DFT results

Within HSE06 on r2SCAN geometries, a Ga atom (bonded to 4 O; 3.08 Å from the defect) at interstitial H (charge -1; as H on metal; nearest metals Ga at 1.6 Å, Zn at 2.0 Å, Zn at 2.4 Å, Ga at 3.1 Å and Zn at 3.1 Å) in a-InGaZnO4 obtained at a quenching rate of 3 K ps⁻¹ (remark: such values missed their lab check; a learned potential made the glass; usually not the lowest form at this charge) is found to have a ⁷¹Ga NMR quadrupolar coupling parameter C_Q of 19.5 MHz.